First-principles data

diffusion Monte Carlo on cohesion (with LDA's fixed nodes) predicts that cubic antiperovskite Mg3SbN has a DMC cohesive energy of 3.11 eV/atom.

diffusion Monte Carlo on cohesion (with LDA's fixed nodes) gives H2O in I41/amd a DMC cohesive energy of 3.54 eV/atom. In experiments on H2O (ice, P63/mmc), the cohesive energy is 977.22 kJ/mol (270 K, enthalpy of atomisation from thermochemical data).